Calculated properties

Formula, Space group, Case, Functional, Remark, Result
Se2 Te2 Ti1 Zr1, -, "zirconium-site tantalum (Ta_{Zr}) in a sheet, site fraction 1/12", DFT (LDA), doubtful, net spin magnetization integrated over the cell 1 μ_B; maximum spin magnetic moment on a single atom 0.102 μ_B
monoclinic O2 Rb1 Sb1, C2/c, "neutral copper interstitial (Cu_{i}), 32-atom supercell", BEEF-vdW, -, net spin magnetization integrated over the cell 1 μ_B; maximum spin magnetic moment on a single atom 0.125 μ_B
monoclinic N1 O2 Sr1 Ta1, Pm, "neutral oxygen vacancy defect (v_{O}) (site 2 of 6), 30-atom supercell", DFT (PBEsol), -, net spin magnetization integrated over the cell 0.081 μ_B; maximum spin magnetic moment on a single atom 0.012 μ_B
orthorhombic Hf1 La2 O7 Zr1, Imma, "neutral lanthanum vacancy defect (v_{La}) (site 2 of 2), 44-atom supercell", DFT (PBEsol), "doubtful: the moment doesn't fit the electron count, so bands are partly filled on this k-mesh", net spin magnetization integrated over the cell 2.873 μ_B; maximum spin magnetic moment on a single atom 0.209 μ_B
CsRb2Ag3Bi2, R-3m, "Pt substituting for Ag, 1 in 12", DFT (PBEsol), -, net spin magnetization integrated over the cell 0.926 μ_B; maximum spin magnetic moment on a single atom 0.217 μ_B
spinel Ni2GeO4, -, "germanium-site boron (B_{Ge}), site fraction 1/4", PBEsol+SOC, "doubtful: the moment doesn't fit the electron count, so bands are partly filled on this k-mesh", net spin magnetization integrated over the cell 16.38 μ_B; maximum spin magnetic moment on a single atom 1.555 μ_B; maximum on-site orbital magnetic moment (absolute value) 0.139 μ_B
UO3, P212121, "Ta substituting for U, 1 in 8", DFT (PBEsol), -, net spin magnetization integrated over the cell 1 μ_B; maximum spin magnetic moment on a single atom 0.529 μ_B
MoOCl3, P21/c, "Ta substituting for Mo, 1 in 8", rVV10, -, net spin magnetization integrated over the cell 7 μ_B; maximum spin magnetic moment on a single atom 0.444 μ_B
Sn6SiO8, F-43m, "Bi substituting for Si, 1 in 4", DFT (LDA), doubtful, net spin magnetization integrated over the cell 0.004 μ_B; maximum spin magnetic moment on a single atom 0.000 μ_B
hexagonal Ag1 La3 S7 Sn1, P6_3, "sulfur-site iodine (I_{S}) (site 3 of 3), site fraction 1/28", r2SCAN+D3(BJ), -, net spin magnetization integrated over the cell 1 μ_B; maximum spin magnetic moment on a single atom 0.182 μ_B
monoclinic Br4 F2 Os1 Rb2, C2/m, "osmium-site tantalum (Ta_{Os}), site fraction 1/4", LDA+U, "doubtful: the moment doesn't fit the electron count, so bands are partly filled on this k-mesh", net spin magnetization integrated over the cell 6.134 μ_B; maximum spin magnetic moment on a single atom 1.330 μ_B
cubic K1 Nb1 O3, Fd-3m, "niobium-site zirconium (Zr_{Nb}), site fraction 1/8", BEEF-vdW, -, net spin magnetization integrated over the cell 0.998 μ_B; maximum spin magnetic moment on a single atom 0.052 μ_B
Ni2Mo3O8, P63mc, "Sb substituting for Mo, 1 in 6", DFT (r2SCAN), doubtful, net spin magnetization integrated over the cell 7 μ_B
monoclinic Al1 Rb1 S2, C2, "neutral rubidium vacancy defect (v_{Rb}), 32-atom supercell", MS-B86bl, doubtful, net spin magnetization integrated over the cell 1.003 μ_B
MgAc2O4, I4/mmm, "N substituting for O (next to 2 Mg), 1 in 20", DFT (r2SCAN), -, net spin magnetization integrated over the cell 1 μ_B; maximum spin magnetic moment on a single atom 0.653 μ_B
monoclinic F2 Fe1 O2 Sb1, C2/c, "oxygen-site selenium (Se_{O}), site fraction 1/12", optPBE-vdW, -, net spin magnetization integrated over the cell 0.001 μ_B; maximum spin magnetic moment on a single atom 3.970 μ_B
trigonal F6 Na2 Ti1, P-31m, "neutral sodium vacancy defect (v_{Na}), 27-atom supercell", DFT (PBEsol), -, net spin magnetization integrated over the cell 1 μ_B; maximum spin magnetic moment on a single atom 0.160 μ_B
cubic Br6 Rb2 Ti1, Fm-3m, "titanium-site indium (In_{Ti}), site fraction 1/4", N12, doubtful, net spin magnetization integrated over the cell 0.496 μ_B; maximum spin magnetic moment on a single atom 0.038 μ_B
trigonal Pt2 S8 Sn1 Zr1, P-3m1, "neutral antisite tin on the sulfur sublattice (Sn_{S}) (site 2 of 4), 36-atom supercell", HSE06+D3(BJ), -, net spin magnetization integrated over the cell 0.000 μ_B; maximum spin magnetic moment on a single atom 0.000 μ_B
orthorhombic ordered Ga0.125Al0.875N, Fmm2, "neutral aluminum vacancy defect (v_{Al}) (site 3 of 4), 48-atom supercell", r2SCAN+D4, "doubtful: the moment doesn't fit the electron count, so bands are partly filled on this k-mesh", net spin magnetization integrated over the cell 0.824 μ_B; maximum spin magnetic moment on a single atom 0.364 μ_B
ferroelectric LiNbO3, -, "niobium-site chromium (Cr_{Nb}), site fraction 1/8", vdW-DF-C09, -, net spin magnetization integrated over the cell 1 μ_B; maximum spin magnetic moment on a single atom 0.899 μ_B
hexagonal Ga2S3, P61, "Co substituting for Ga (site 1 of 2), 1 in 12", r2SCAN+rVV10, -, net spin magnetization integrated over the cell 4 μ_B; maximum spin magnetic moment on a single atom 2.476 μ_B
α-As2Te3, C2/m, "arsenic-site molybdenum (Mo_{As}) (6-fold site), 12.5% Mo doping", DFT (LDA), -, net spin magnetization integrated over the cell 2.97 μ_B; maximum spin magnetic moment on a single atom 2.482 μ_B
orthorhombic Cu1 K1 S1, Pnma, "sulfur-site iodine (I_{S}), site fraction 1/8", DFT (r2SCAN), -, net spin magnetization integrated over the cell 1 μ_B; maximum spin magnetic moment on a single atom 0.087 μ_B
monoclinic ordered InP0.5As0.5, Cm, "indium-site iron (Fe_{In}) (site 1 of 8), site fraction 1/16", BEEF-vdW, "doubtful: the moment doesn't fit the electron count, so bands are partly filled on this k-mesh", net spin magnetization integrated over the cell 4.664 μ_B; maximum spin magnetic moment on a single atom 3.315 μ_B
monoclinic Cs2 Hg1 I4, P2_1, "neutral native cesium interstitial (Cs_{i}), 28-atom supercell", v2-sregTM, doubtful, net spin magnetization integrated over the cell 1.014 μ_B
Mg1 P1 Se3, -, "selenium-site bismuth (Bi_{Se}) in a sheet, site fraction 1/24", SCAN+rVV10, -, net spin magnetization integrated over the cell 1 μ_B; maximum spin magnetic moment on a single atom 0.341 μ_B
trigonal Ba1 Cl6 In1 Li1, P312, "chlorine-site selenium (Se_{Cl}), 16.7% Se doping", PBEsol+SOC, -, net spin magnetization integrated over the cell 0.987 μ_B; maximum spin magnetic moment on a single atom 0.476 μ_B; maximum on-site orbital magnetic moment (absolute value) 0.022 μ_B
tetragonal Ge1 O4 Zr1, I4_1/a, "germanium-site lithium (Li_{Ge}), site fraction 1/10", PBEsol+SOC, -, net spin magnetization integrated over the cell 2.999 μ_B; maximum spin magnetic moment on a single atom 0.398 μ_B; maximum on-site orbital magnetic moment (absolute value) 0.003 μ_B
hexagonal Fe2 Mn1 Ni1, P-6m2, "neutral antisite iron on the nickel sublattice (Fe_{Ni}), 36-atom supercell", DFT (PBEsol), doubtful: two programs disagree under PBEsol, net spin magnetization integrated over the cell 12.02 μ_B
tetragonal Al2 Ru1, I4/mmm, "ruthenium-site tantalum (Ta_{Ru}), site fraction 1/9", DFT (PBEsol), doubtful, net spin magnetization integrated over the cell 0.249 μ_B; maximum spin magnetic moment on a single atom 0.079 μ_B
rhombohedral Ca2 La1 Nb1 O6, R3, "oxygen-site phosphorus (P_{O}) (next to 2 Ca, 1 La and 1 Nb), site fraction 1/18", DFT (PBEsol), -, net spin magnetization integrated over the cell 1 μ_B; maximum spin magnetic moment on a single atom 0.465 μ_B